Calculated properties

Y<sub>2</sub>O<sub>3</sub>(111) (bixbyite, fluorinated, bridging F at 3.1 nm⁻²), reacted acetic acid (split into C2H3O2 (on Y) and H (on O)), coverage = 0.52/nm2 by r2SCAN on r2SCAN+rVV10 geometries (remark: other products may be lower) → shift of the vacuum level by the adsorbate (relative to the adsorbate-free surface) -0.11 eV
amorphous In-Ga-Zn-O (In:Ga:Zn = 3:2:1), In atom (bonded to 6 O; 3.66 Å from the defect) at an O vacancy holding one H (charge +1; as H on metal; the missing O was bonded to 2 In, 1 Ga and 1 Zn; nearest metals Ga at 1.8 Å, Zn at 2.1 Å, In at 2.2 Å, In at 2.5 Å and In at 3.4 Å) by DFT-r2SCAN (remark: not checked against measurements; a learned potential made the glass; without the cell's charged background, about 0.2 eV higher per unit of positive charge; with the core hole its sign may differ) → initial-state In 1s binding-energy shift (relative to its element's mean in the defect-free film) -0.28 eV, initial-state In 1s binding-energy shift (relative to the same atom without the defect) 0.05 eV
zinc-blende GaP (F-43m), vacancy of P next to interstitial H, charge -1, Cs symmetry, local vibrational mode: the highest of 3, mainly a stretch of Ga-H by DFT-r2SCAN (remark: rough, as the stretch pulls hard on its neighbours) → isotope shift of the harmonic wavenumber (D in place of the defect's H) -454.8 cm-1, harmonic H/D wavenumber ratio (D in place of the defect's H) 1.403
TiO<sub>2</sub>(001) (anatase, hydroxylated, terminal OH at 4.7 nm⁻²), C atom (in C6H15O3Ti; bonded to 3 H and C; one of 3 alike) of the adsorbed product of the step O-H* + Ti(OEt)4 → O-Ti(OEt)3* + EtOH, coverage = 0.78/nm2 by PBEsol ΔSCF on r2SCAN+rVV10 geometries (remark: its lab check passed, but had no case like this; the real surface's full reconstruction is left out; the product may have lower forms) → core-level C 1s binding energy (from the vacuum level of the adsorbate-free surface, calibrated to one measured line) 290.22 eV
Si(111) surface terminated by one H per top-layer Si, after replacement of 7.8 per nm² of the H by F, one impact of a neutral 50 eV Ar atom, normal incidence, aim point 0.1 Å from the highest-lying Si, line–atom distances 0.10 Å (F, 1.6 Å above top) and 0.10 Å (Si, at top), 0 K slab by r2SCAN molecular dynamics (remark: the slab is thin for this impact; one trajectory, not a mean) → greatest depth of the Ar (below the host's highest atom, negative above it) -2.11 Å
3C-SiC (F-43m), iron substituting for carbon (Fe<sub>C</sub>), defect charge +2, spin moment 2 μ<sub>B</sub>, off-center Fe in a vacancy-interstitial-like configuration by HSE06 (partly with r2SCAN force constants) + T-matrix (remark: not checked against measurements; the defect's scattering is probably a little low; a charged defect's resonance can depend on the cell's size; leaves out scattering by the defect's spin or reorientation; from a small supercell, whose images affect the defect strongly) → lowest resonant phonon-scattering frequency (sharp or broad, from the scattering phase shifts) 4.0 THz
GaAs (110) surface, otherwise clean, reaction H* + H* → H2(g) (recombinative desorption) at two bonded surface atoms (Ga-H and N-H), surface supercell of 1.35 nm² by r2SCAN+rVV10 (remark: this method missed its lab check on barriers) → activation barrier 1.96 eV, reverse barrier (from the adsorbed products) 0.87 eV
H<sub>2</sub>PO<sub>4</sub>⁻-induced Si–O scission of Si(NH<sub>2</sub>)<sub>2</sub>(OH)-OSiH<sub>3</sub> (SiON cluster model) in water, explicit solvation by 3 further H2O, 1 mol dm⁻³ etchant, by an associative mechanism by r2SCAN-D4/SMD//B3LYP-D4 (remark: this method missed its lab check; the change with temperature is unreliable; probably overstates the barrier, as another protonated group would leave first) → log10 of the Eyring rate per bond in s⁻¹ (80 °C, 1 mol/L of etchant) 3.8, log10 of the Eyring rate per bond in s⁻¹ (160 °C, 1 mol/L of etchant) 5.6
reaction Ru(Me-amd)2(CO)2* → Ru(CH3NC(CH3)NCH2)(Me-amd)(CO)2* + H* on Ru(0001) precovered with 23.9 B per nm², 1.59 nm² cell, Me-amd: N,N'-dimethylacetamidinate by harmonic transition-state theory on RPBE//rev-vdW-DF2 (remark: the surface itself rearranges; the saddle has no imaginary mode on a rigid slab; the search may have missed a lower arrangement of the layer; may be too fast, as any rise to the separated fragments isn't counted) → log10 of the forward rate constant in s⁻¹ (200 °C) 2.3, log10 of the forward rate constant in s⁻¹ (300 °C) 4.0, log10 of the forward rate constant in s⁻¹ (400 °C) 5.1
amorphous In-Ga-Zn oxide (In:Ga:Zn = 2:3:1), O atom (bonded to 2 In and 1 Ga at 1.81 to 2.18 Å), defect-free, quenched sample 4 by LAK on r2SCAN geometries (remark: such values missed their lab check; a learned potential made the glass) → quadrupole coupling C_Q of ¹⁷O 4.92 MHz
diamond-cubic Ge (Fd-3m), Bi on Ge's site next to S on Ge's site, at the measured lattice, charge -1, atom: S with 3 Ge at 2.27 to 2.84 Å, part of the defect by DFT-r2SCAN → Bader charge of S (ground state) -0.85 e
amorphous Ga-Zn-O with Ga:Zn = 2:1, O atom (neighbours Ga at 1.84 Å (which has 4 O), Ga at 1.88 Å (3 O), Zn at 1.94 Å (4 O); 2.94 Å from the defect) at an O vacancy (charge 0; the missing O was bonded to 3 Ga; nearest metals Ga at 1.4 Å, Ga at 1.9 Å, Ga at 2.7 Å, Zn at 3.2 Å and Ga at 3.5 Å), broadened by 1 eV, energy scale aligned to the experimental peak of ZnO by r2SCAN with a full core hole (remark: not checked against measurements; a learned potential made the glass) → peak cross-section of the O K-edge absorption (1st of 2 peaks) 1.14 Mb, peak cross-section of the O K-edge absorption (2nd of 2 peaks) 0.38 Mb
180°-twisted CaI<sub>2</sub> bilayer with AbC AcB stacking, stacking sequence read from the bottom up, capital letters denote anions by HSE06 on r2SCAN+rVV10 geometries (remark: not checked against measurements) → calculated band gap 4.89 eV
clean CoSi<sub>2</sub>(111) surface with Si–Co–Si trilayer termination, surface Co atom (bonded to 7 Si, and to W of the adsorbate; 0.3 Å below the adsorbate-free surface's top heavy atom) beside reacted WCl6 (split into Cl5W (on Co and Si) and Cl (on Si)), coverage = 0.91/nm2 by r2SCAN on r2SCAN+rVV10 geometries (remark: other products may be lower) → Bader charge of Co (ground state) -1.10 e, Bader charge of Co (with the core hole, counting its charge) -0.82 e
alpha-Al<sub>2</sub>O<sub>3</sub> (R-3c), carbon-gallium pair (C<sub>O</sub>–Ga<sub>Al</sub>), charge +3, spin 1/2, about C1 symmetry, nucleus: C with 2 O at 1.40 to 1.42 Å, 1 Ga at 2.12 Å and 1 Al at 2.16 Å, part of the defect and with the most spin by PBEsol on HSE06 geometries → isotropic ¹³C hyperfine coupling a 72.6 MHz, axial ¹³C hyperfine coupling b (A∥ = a + 2b) 61.5 MHz, net spin on the atom (in its Voronoi cell) 0.531 electrons
gas-phase insertion NbH3Cp2 + SiCl2 → NbH2(SiHCl2)Cp2 by ωB97X-D3(BJ) → Hirshfeld charge on the Nb in the product 0.40 e, Hirshfeld charge on the Si in the product 0.15 e
isolated Al adatom at the A step of stepped Ni(111) (square microfacet) by RPBE → energy at the step's foot relative to the terrace -0.898 eV
Al<sub>2</sub>SiO<sub>5</sub> film on the GaN(0001) substrate, Ga atom (bonded to 4 N at 1.92 to 1.95 Å; 1.9 Å from the defect's centre; 1.7 Å into the GaN from the interface at the N face (000-1) of GaN) at an N dangling bond (backed by three Ga) (charge 0; spin moment 1 μB; 1.2 Å into the GaN from the interface at the N face (000-1) of GaN) in a stack by HSE06 ΔSCF (remark: atoms' shifts narrowly missed their lab check; one small model of the interface; the mean of any spin-split line) → core-level Ga 2p binding-energy shift (relative to the same atom without the defect) -0.06 eV
added fluorine atom in amorphous TiN, averaged over cells, tunneling neglected by RPBE + harmonic transition-state theory on rescaled r2SCAN geometries and vibrations (remark: not checked against measurements; the glass itself settled at a site, which makes this unsure; a most stable site has a host atom moved to another place, and a lower one may have been missed; a cell of the glass isn't fully settled; the settled glass's own saddles weren't calculated, which makes the barrier unsure; for H in metallic glasses such barriers are mostly above the measured ones; a learned potential made the glass; may be off by several orders of magnitude) → log10 of the diffusivity in m²/s (25 °C) -62.7, log10 of the diffusivity in m²/s (100 °C) -51.5, log10 of the diffusivity in m²/s (400 °C) -31.6
2H-stacked MoS<sub>2</sub> (P63/mmc) in which chlorine substitutes for 2.08% of the sulfur atoms (impurity density 7.7×10²⁰ cm⁻³), bulk van der Waals crystal, ordered neutral dopants, lattice fixed at undoped-host r2SCAN+rVV10 values, m (Cs) site, without spin-orbit coupling by LAK on r2SCAN+rVV10 geometries (remark: not checked against measurements; another form is close in energy, and other methods may prefer it; other states lie between the host-like edges) → calculated gap between the doped cell's filled and empty bands (at the sampled k-points) 0.327 eV
metathesis reaction ReF<sub>6</sub> + Al(CH<sub>3</sub>)<sub>2</sub>Cl → ReClF<sub>5</sub> + Al(CH<sub>3</sub>)<sub>2</sub>F in the gas phase by PW6B95-D3(BJ)//ωB97X-D3(BJ) (remark: not checked against measurements; strong spin-orbit coupling is left out) → transition-state enthalpy at 298 K (relative to the separated reactants, doublet path, step 1 of 2) -5.0 kJ/mol
(110)-oriented NiF<sub>2</sub> surface, reaction Ni* + 2 F* + CH3OH(g) → Ni vacancy + NiF(OCH3)(g) + HF(g) at a top Ni atom (originally bonded to 5 F), cell area 1.20 nm² by HSE06-D3(BJ)//r2SCAN+rVV10 (remark: r2SCAN+rVV10 missed its lab check on which materials etch) → overall reaction energy per atom removed 5.25 eV
ordered Hf<sub>0.5</sub>Zr<sub>0.5</sub>O<sub>2</sub> (Pc), aluminum-silicon pair (Al<sub>Hf</sub>–Si<sub>Hf</sub>), polar orthorhombic phase, Hf and Zr in alternate (001) planes, charge 0, spin 1/2, about C1 symmetry, nucleus: Si with 4 O at 1.67 to 1.70 Å, part of the defect, 2.86 Å from the atom with the most spin by r2SCAN on HSE06 geometries (remark: a lower, rearranged state exists) → net spin on the atom (in its Voronoi cell) -0.001 electrons
AlN (P63mc) with Bi on 2.78% of the N sites (1.3×10²¹ cm⁻³), periodic array of neutral dopants, at the undoped r2SCAN lattice, no spin-orbit coupling by TASK on r2SCAN geometries (remark: not checked against measurements) → number of free carriers per dopant in the host's bands 0.00
cubic ordered Mg<sub>0.75</sub>Cd<sub>0.25</sub>Te (P-43m), interstitial fluorine atom (F<sub>i</sub>), ordered alloy by DD-RSH-CAM (remark: a lower state may be missing; spin-orbit coupling matters here, and is left out; a charge may not be stable; the guest may have taken a host atom's site; this method missed its lab check) → transition level above valence band (+3/+1) 0.03 eV, transition level below conduction band (+3/+1) 3.33 eV
reaction Rh(C2H4)2(Cp)* → Rh(C2H4)(Cp)* + C2H4* on Rh(211) precovered with 11.2 H per nm², A = 1.78 nm² by harmonic transition-state theory on RPBE//rev-vdW-DF2 (remark: may be too fast, as any rise to the separated fragments isn't counted; further bonds break past the saddle) → log10 of the reaction probability per collision from the gas (300 °C, if the layer doesn't block it) -12.1
reaction Mo(CH3C(CH2)(CH3)N)((CH3)3CN)(N(CH3)2)2* → Mo((CH3)3CN)(N(CH3)2)2* + CH3C(CH2)(CH3)N* on Mo/N-terminated β-Mo2N(001) by harmonic transition-state theory on optB88-vdW//rev-vdW-DF2 (remark: the same calculation in rev-vdW-DF2 missed its lab check on barriers) → log10 of the forward rate constant in s⁻¹ (200 °C) 0.6, log10 of the forward rate constant in s⁻¹ (300 °C) 2.8, log10 of the forward rate constant in s⁻¹ (400 °C) 4.3, log10 of the backward rate constant in s⁻¹ (300 °C, per site at unit coverages) 2.2
amorphous Ga-Zn-O with Ga:Zn = 5:1, H atom (neighbours Ga at 1.62 Å (which has 3 O), Zn at 1.79 Å (3 O); nearest O at 2.58 and 2.61 Å) at an O vacancy with one H 2.2 Å away (charge 0; as H on metal; the missing O was bonded to 2 Ga and 1 Zn; the metals nearest to the vacant site are Ga at 1.8 Å, Ga at 2.0 Å, Zn at 2.4 Å, Ga at 3.1 Å and Ga at 3.1 Å) by LAK on r2SCAN geometries (remark: not checked against measurements; a learned potential made the glass; this form is never the stable one in HSE06) → isotropic ¹H hyperfine coupling 6.9 MHz, principal ¹H hyperfine value (smallest in size) 4.7 MHz, principal ¹H hyperfine value (middle in size) 5.6 MHz, principal ¹H hyperfine value (largest in size) 10.5 MHz
amorphous Ga-Zn-O with Ga:Zn = 1:1, Zn atom (bonded to 4 O; 3.82 Å from the defect) at an O vacancy with one H 2.2 Å away (charge -1; as H on metal; the missing O was bonded to 1 Ga and 3 Zn; the metals nearest to the vacant site are Zn at 1.5 Å, Zn at 1.9 Å, Zn at 2.1 Å, Ga at 2.3 Å and Ga at 3.4 Å) by DFT-r2SCAN (remark: such values missed their lab check; a learned potential made the glass; the structure isn't a minimum in HSE06; metals trap two of the electrons) → quadrupole coupling C_Q of ⁶⁷Zn 30.8 MHz, field-gradient asymmetry η 0.38
bare Si<sub>0.5</sub>Ge<sub>0.5</sub>(100) in the p(2×2) buckled-dimer reconstruction, C atom (in C8H13Pt; bonded to H and 2 C; C-C 1.37 to 1.42 Å) of reacted Pt(MeCp)Me3 (split into C8H13Pt (on Ge and Si) and CH3 (on Si)), coverage = 0.82/nm2 by r2SCAN ΔSCF on r2SCAN+rVV10 geometries (remark: not checked against measurements; one random arrangement of the alloy; other products may be lower; less sure, as electrons probably drifted into a level that the hole pulls down) → core-level C 1s binding-energy shift (relative to C bonded to H, 2 C and Pt in gaseous Pt(MeCp)Me3, C-C 1.43 Å, C-Pt 2.33 Å) -0.63 eV, final-state (screening) part of the C 1s shift (relative to C bonded to H, 2 C and Pt in gaseous Pt(MeCp)Me3, C-C 1.43 Å, C-Pt 2.33 Å) -1.44 eV
the aqueous half-reaction [TiCl(OH)3(H2O)2] + H⁺ + e⁻ ⇌ [TiCl(OH)2(H2O)3] by ωB97M-V/SMD//B3LYP-D4 with no outer waters (remark: this method missed its lab check; the method's mean absolute error on like measurements is 0.49 V) → standard reduction potential vs SHE -0.10 V
OH-terminated α-cristobalite SiO<sub>2</sub>(101), 4.9 single SiOH/nm², reaction O-WCl4* + BEt3 → O-WEtCl3* + BEt2Cl (ligand swap with a co-reactant; following O-H* + WCl5 → O-WCl4* + HCl; the grafted W is bonded to one O and one OH of the surface), surface supercell of 1.63 nm² by transition-state theory on HSE06-D3(BJ)//r2SCAN+rVV10 with a ωB97M-V cluster correction (remark: not checked against measurements; the reference surface relaxed to a lower form) → log10 of the rate constant of crossing the barrier in s⁻¹ (from the adsorbed state, 100 °C) -2.4, log10 of the rate constant of crossing the barrier in s⁻¹ (from the adsorbed state, 200 °C) 0.7, log10 of the rate constant of crossing the barrier in s⁻¹ (from the adsorbed state, 300 °C) 2.7, log10 of the rate constant of crossing the barrier in s⁻¹ (from the adsorbed state, 400 °C) 4.1